DFT results

compound, symmetry, system, method, remark, work function [eV]
orthorhombic zirconium tin selenide ZrSnSe₄, "Pmn2₁, orthorhombic", "sheet, 1 layer thick", r2SCAN, doubtful, 6.15